Calculated properties

Ti on Zr's site next to interstitial F in monoclinic ZrO2 (P21/c) (charge -2, spin 1/2, about C1 symmetry, nucleus: Zr with 7 O at 2.03 to 2.33 Å, 3.74 Å from the atom with the most spin) was studied in hybrid DFT (HSE06) (remark: not checked against measurements), where its e²qQ/h (⁹¹Zr) equals -35.1 MHz and its η_Q equals 0.08.